When CoPtAl (Cmcm) is calculated with DFT (r2SCAN), the volumetric mass density is 11.51 g/cm³, the energy above the lowest-energy combination of other phases is 143 meV/atom, the cohesive energy of the solid is 5.26 eV atom⁻¹ and the density of states at the Fermi level is 0.40 per eV per atom.

We ran DFT (r2SCAN) on Mg6CrO7 (C2/m) and found that its volumetric mass density is 3.87 g/cm³, its energy above the lowest-energy combination of other phases is 51 meV/atom and its cohesive energy of the solid is 5.20 eV atom⁻¹.